Calculated properties

Co3Ta (space group P6_3/mmc), (0001) slab, 8.2 Å film; PBEsol; surface energy σ 2.91 J/m2
LaScSe2 (space group R-3m), (11-20) slab, 15.9 Å film; LDA; average DOS within approximately ±0.2 eV of the Fermi level 0.641 states/eV per atom
Cu2Ti (space group Cmcm), (010) slab, 9.0 Å film; LDA; work function φ 4.77 eV
In2SbTi5 (space group I4/mmm); HSE06 (remark: doubtful: it includes the strain energy of another functional's geometry); E_f -0.35 eV per atom
CuIn2Sb2 (space group P21/c), (001) surface, 11.2 Å film; rev-vdW-DF2; work function φ 3.99 eV
BaBi3LiO12Sr3 (space group R-3m); TASK; mh* (harmonic average over directions) 1.289 m_e
CdHg2SSe2 (space group Cmc2_1); PET-OMAD-S (machine-learned potential); bulk modulus B 53 GPa
Pt3Ag3Te8 (space group R-3m), neutral Ag-on-Te antisite (next to 1 Ag and 3 Pt), 28-atom cell; TASK; average DOS within approximately ±0.4 eV of the Fermi level 0.489 states/eV per atom